Calculated properties

With revPBE, we obtain for NiO (Fm-3m) (remark: of the electrons alone, at long wavelengths) a refractive index of 3.93 and a birefringence magnitude of 0.000. Measurements on NiO (Fm-3m) find a refractive index of 2.27 (bunsenite, rock-salt, at 671 nm) and a size of the birefringence of 0.003 (at 590 nm, thin layer, single antiferromagnetic domain below Néel temperature, optic axis [111], approximate).

With HSE, we obtain for cubic perovskite barium metastannate (remark: of the electrons alone, at long wavelengths) a refractive index of 2.02 and a birefringence magnitude of 0.000. In experiments on it, the refractive index is 2.35 (cubic perovskite, single crystal, at 355 nm).